Simulation summary

Formula & Symmetry & System & Method & Enthalpy relative to the Fm-3m structure [meV/atom] \\
\hline
ScPb2TaO6 & I4/m & at 6 GPa & DFT (PBEsol) & -22.46 \\